DFT results

| Formula | Space group | Case | Theory | Remark | Result |
|---|---|---|---|---|---|
| HfAl | Cmcm | interstitial N | LAK + defect scattering theory | not checked against measurements | average residual resistivity per at.% over crystal directions, dilute limit 16.2 μΩ cm per at.% |
| Mo | Im-3m, no. 229 | freestanding (100) thin film (t = 1.1 nm), 7-atomic-layer slab, ordered H adsorption on the top side at a coverage of 10.1 × 10¹⁴ atoms/cm², conduction along [011] at 300 K | r2SCAN | not checked against measurements | ballistic conductance per unit width 12.2 G₀/nm; ballistic conductance per unit area 0.856 ×10¹⁵ S/m²; ballistic G/A as a fraction of the bulk value 0.744; conductivity relative to bulk at the same constant relaxation time 0.362 |
| Y-doped zinc-blende AlN (50% of cations replaced) | - | fully relaxed, single Al24Y24N48 SQS | HSE06 on r2SCAN+rVV10 geometries | not checked against measurements | energy referenced to the wurtzite polymorph 169.8 meV per formula unit |
| Cu dissolved interstitially in amorphous silicon nitride SiN:H with 20% H | - | charge state q = 0, arithmetic mean over cells | r2SCAN+rVV10 on r2SCAN geometries | not checked against measurements; the glass is a bond-switching model; charge or spin leaves the guest in some cells; the guest binds to a flaw of the glass in some cells | migration energy barrier to a distance of 10 Å, referenced to the lowest site 1.57 eV |
| intermediate in the aqueous cleavage of the Si-Br bond of Si(SiH3)3-Br (a cluster model of silicon after a halogen's etch) by HF | - | 1 further explicit water, etchant at 1 mol/L, associative path; at this point: adduct | ωB97M-V/SMD//B3LYP-D4 | - | Wiberg bond order between the central Si and the leaving Br 0.31; central Si atomic charge (IAO) 0.39 e; IAO atomic charge on the departing Br atom -0.66 e; Wiberg bond order of the new Si–F bond 0.40 |
| first transition state for In-O bond cleavage by F⁻ in the In2O3 cluster model InF2(H2O)-OIn(OH)2(H2O) in water | - | 3 further explicit waters, etchant at 1 mol/L, a path on which the metal first binds the new group; at this point: In-F forms | B3LYP-D4/C-PCM | - | In–O distance to the leaving group 2.181 angstrom; magnitude of the imaginary wavenumber 92 cm⁻¹; incipient In–F bond length 2.983 angstrom; angle between the incoming and leaving groups at the reaction center 82 ° |
| gaseous BeBr2⁺ | - | doublet, cation of: beryllium dibromide | ωB97X-D3(BJ) | - | zero-point vibrational energy (ZPVE) 0.071 eV |
| reaction Ni(dmap)2(g) + SiH2Cl2(g) → NiSi(s) + 2 CH3N(CH3)CH2C(CH3)O(g) + H2(g) + 2 HCl(g) | - | dmap: 1-dimethylamino-2-propoxide | RPBE//rev-vdW-DF2 | this method missed its lab check, putting depositions too far uphill | electronic energy change of the reaction, ΔE 0.66 eV; thermodynamic driving force as ΔG of reaction at 200 °C, each gas at 1 bar -2.16 eV; thermodynamic driving force as ΔG of reaction at 300 °C, each gas at 1 bar -2.67 eV; thermodynamic driving force as ΔG of reaction at 400 °C, each gas at 1 bar -3.18 eV |
| loss of SiH3 from Si3H8 to give Si2H5 in the gas phase | - | - | ωB97M-V//ωB97X-D3(BJ) | not checked against measurements | bond strength (BDE, 0 K) 3.23 eV |
| dissociation of adsorbed BHOC(CH3)(CHC(CH3)(O)) into adsorbed BOC(CH3)(CHC(CH3)(O)) and an adsorbed H atom on the (111) surface of Ir | - | - | RPBE//rev-vdW-DF2 | not checked against measurements | reaction energy for separately adsorbed reactants and products -0.69 eV |
| HCl on an a-Al2O3 surface with an OH density of 7.2 nm⁻² | - | coverage 0.90 per nm², reacted: split into Cl (on Al) and H (on O), 1 Cl-H bond opened | rev-vdW-DF2//r2SCAN+rVV10 | not checked against measurements; one small patch, and a learned potential made the glass; the surface is metastable, as it has a lower form; other products may be lower | energy change on reactive adsorption of the gas-phase molecule (negative if exothermic) -1.26 eV |
| a-SiO2 slab with 4.1 surface OH per nm² | - | reaction C2H3O2* + H2 → AcOH + H* at a full inhibitor layer of acetic acid (bound by AcOH + OH* → C2H3O2* + H2O; 3.4 per nm²), in-plane cell area 1.45 nm², pressure of the gas 10 Pa | transition-state theory on ωB97M-V//r2SCAN+rVV10 | r2SCAN+rVV10 missed its lab check on layers' densities and losses; one patch of a glass that a learned potential made; the slab has a lower form | activation energy of the reaction from the adsorbed state, from the local Arrhenius slope at 250 °C 1.88 eV; log10 of the surface reaction rate constant relative to the adsorbed state, k in s⁻¹, T = 250 °C -8.1; log10 of the back-reaction rate constant in s⁻¹ at 250 °C 1.5; Arrhenius activation energy for product desorption into the gas phase at 250 °C 0.41 eV; log10 of the desorption rate constant of the gaseous product in s⁻¹ at 250 °C 12.2; log10 of the reaction probability at 250 °C -20.8 |
| Ge-doped tetragonal Hf0.5Zr0.5O2 (P42/nmc) with 3.12% of the cation sites substituted | - | fully relaxed, single Zr16Hf15GeO64 SQS | r2SCAN+rVV10 | - | effective coordination number of oxygen 3.2; mean bond distance of O to its bonded neighbours 2.123 angstrom |
| nitrogen on the oxygen site near the interface of a-Al2O3 on a-InGaZnO4 | - | 0.2 Å deep in a-InGaZnO4, measured from interface 1 | TASK | one site in one model; a metastable level in HSE06; the same calculation in HSE06 missed its lab check | (0/-1) charge transition level above the VBM of amorphous InGaZnO4 1.25 eV |
| NiSi2(1 1 0) surface | - | fluorite structure, unreconstructed, terrace ending in a whole Si-Ni-Si layer, vicinal to (111), second lowest-energy edge termination in PBEsol at midway chemical potentials, whose least coordinated atom is Ni with 4 neighbours, with 1 fewer Si atom per period than the crystal and its terraces would have | r2SCAN+rVV10 on rescaled PBEsol geometries | not checked against measurements | vacuum work function 4.74 eV |
| TiN(111), with a full layer of O in the places of the next N, after adsorbing 19.4 Cl per nm² | - | reaction 1/2 Cl2(g) → Cl(surface), cell area 0.93 nm² | r2SCAN+rVV10 | not checked against measurements; a rebuilt layer, which a real surface needn't reach | mean ΔE_rxn from zero up to this coverage -1.30 eV; incremental reaction energy, averaged from 12.9 per nm² up to this coverage -1.13 eV |
| the aqueous oxidation of the Ge-Si bond of Ge(SiH3)(OH)2-SiH3 (a cluster model of SiGe) by H2O2 with HCl | - | 3 further explicit waters, etchant at 1 mol/L, its parts already together, multistep oxidation | ωB97M-V/C-PCM//B3LYP-D4 | this method missed its lab check; ωB97M-V's barriers for Ge and SiGe are far above those from measured etch rates | Gibbs free energy barrier at 25 °C (largest rise from the reactants or any preceding minimum) 79.1 kJ mol⁻¹; per-bond log10 TST rate (rate in s⁻¹) for 1 M preassociated etchant at T = 25 °C -1.1 |
| α-Ga2O3 | R-3c | As on O's site, charge -1 | r2SCAN | - | off-centre shift of arsenic relative to the lattice site 0.07 angstrom |
| the gas-phase dissociative electron attachment e⁻ + NsBu2 → CH3CH2CH(CH3)NC(CH3)CH2CH3 + H⁻ | - | parent molecule: di-sec-butylaminyl radical | r2SCAN-D4//ωB97X-D3(BJ) | not checked against measurements | thermodynamic energy threshold E_thr at 0 K 0.68 eV |
| the gas-phase dissociation ZnCl(OEt) → Zn(OEt) + Cl | - | - | r2SCAN-D4//ωB97X-D3(BJ) | not checked against measurements | bond strength (BDE, 0 K) 4.44 eV |
| polar orthorhombic HfO2 (space group 29) with cation-site Al at 6.25% and compensating O vacancies on 1.56% of the O sublattice | - | (001) film, in-plane biaxial strain +2%, a single quasi-random Hf30Al2O63 configuration, best (lowest) unconstrained path found for reversing P in 32 f.u. | LDA | not checked against measurements; the path passes a structure below both polar states; its saddle is one of uniform reversal | activation barrier for ferroelectric switching 36.8 meV per formula unit |
| bare W(110) | - | reaction MoF6 → MoF5* + F* at a full inhibitor layer of pyridine (bound by pyridine → C5H4N* + ½ H2; 4.7 per nm²), less one molecule per cell,, 1.48 nm² cell | rev-vdW-DF2//r2SCAN+rVV10 | not checked against measurements; from a constrained structure, not a true saddle; the inhibitors move aside, over an unknown barrier; the top may be a constrained point on the way into the layer | apparent activation energy relative to the separated reactants -1.74 eV; TS energy on the inhibited surface relative to that on the uninhibited surface, each at its best site 0.87 eV |
| CaTiO3 with the perovskite structure | - | (111) epilayer, in-plane strain -2%, space group P21/c, pseudocubic a ≤ b ≤ c, monodomain, strain clamped, T = 0 K | r2SCAN+rVV10 with PBEsol's Born charges and ε∞ | this method missed its lab check; r2SCAN+rVV10 overestimates undoped CaTiO3's permittivity | lowest principal static k-value 99.4; intermediate principal value of the static permittivity tensor 182; maximum static dielectric eigenvalue ε_max 219 |
| Y/Ta co-doped tetragonal ZrO2 (P42/nmc) with 6.25% Y and 6.25% Ta on the cation sites | - | fully relaxed, single Zr28Y2Ta2O64 SQS | LDA | not checked against measurements | minimum pseudocubic lattice parameter 5.036 angstrom; intermediate pseudocubic lattice constant 5.059 angstrom; pseudocubic long-axis length 5.103 angstrom |
| amorphous In-Ga-Zn oxide (In:Ga:Zn = 2:1:1) | - | O atom (bonded to 1 In, 1 Ga and 1 Zn; 2.69 Å from the defect) at interstitial H (charge +1; as a hydroxyl; nearest metals Zn at 2.4 Å, In at 2.6 Å, Zn at 2.6 Å, Ga at 2.7 Å and In at 2.8 Å) | LAK on r2SCAN geometries | such values missed their lab check; a learned potential made the glass; includes a lasting rearrangement of the glass | ¹⁷O C_Q 5.13 MHz |
| TaNBr2* decomposition to TaBr2* + N* on the N termination of ε-TaN(10-11) | - | - | rev-vdW-DF2 | the saddle has no imaginary mode on a rigid slab | Ta-N bond length in the transition state (breaking bond) 3.42 angstrom; Q_ads^TS (Bader, net) -0.99 e; ZPE correction to E_a,fwd -0.03 eV |
| lone Co adatom on Cl/Si(111) with every first-layer Si atom bearing one Cl | - | - | rev-vdW-DF2 | the same calculation in r2SCAN+rVV10 missed its lab check on barriers; the adatom is metastable, as it's lower once it enters or rearranges the surface; it may sink or react before it hops; it lies within the top layers, so is no ordinary adatom | ΔE_hop, easy direction 0.917 eV |
| InGaZnO4 with an amorphous structure | - | O atom (bonded to 3 In and 1 Ga; 3.13 Å from the defect) at interstitial H (charge -1; as H on metal; nearest metals Zn at 1.7 Å, Ga at 1.7 Å, Ga at 3.1 Å, In at 3.4 Å and In at 3.4 Å) | r2SCAN | such values missed their lab check; a learned potential made the glass; usually not the lowest form at this charge; includes a lasting rearrangement of the glass; the sign means little, as η is near 1 | ¹⁷O C_Q 3.75 MHz; quadrupole asymmetry parameter η 1 |
| Ti-doped tetragonal ZrO2 (P42/nmc) with 12.5% of the cation sites substituted | - | 0% biaxial strain relative to the polar phase's (111) plane, lowest-energy orientation for this phase, one Zr28Ti4O64 SQS cell | r2SCAN | not checked against measurements; the tetragonal cell is distorted, and is tetragonal only on average | ε_∞ (mean) 5.17 |
| aqueous cleavage of the Si-H bond of Si(SiH3)(CH3)(OH)-H (a cluster model of silicon with carbon) by HF | - | 3 additional explicit water molecules, 1 M etchant, associative mechanism | ωB97M-V/C-PCM//B3LYP-D4 | this method missed its lab check; in ωB97M-V/SMD it lies below a neighboring minimum, so is no barrier from that side | ΔG(separated reactants → TS1) for Si-F formation with 2 H transfers at 25 °C 75.0 kJ mol⁻¹ |
| Ce-doped polar orthorhombic HfO2 (Pca2₁) with Ce on 12.5% of cation sites | - | coherently strained (111) film, -2% biaxial, disorder represented by one Hf28Ce4O64 quasirandom cell, single ferroelectric domain, 1-axis long, 3-axis parallel to the fluorite-referenced polarization | r2SCAN+rVV10 | not checked against measurements | e33 piezoelectric coefficient -1.89 C m⁻²; e31 piezoelectric coefficient -1.15 C m⁻²; e32 piezoelectric coefficient -1.44 C m⁻²; e15 piezoelectric coefficient -0.07 C m⁻²; e24 piezoelectric coefficient 0.73 C m⁻² |
| CHCNH/Rh(111) | - | - | r2SCAN+rVV10//rev-vdW-DF2 | the same calculation in rev-vdW-DF2 missed its lab check; the slab's lower magnetic state isn't used | ΔE_f (vs. CH4(g), NH3(g), H2(g)) 2.82 eV |